{"compound": "NaRb6Cs5O12", "space_group": "Pmm2, #25", "method": "r²SCAN", "heat of formation [eV/atom]": -1.14}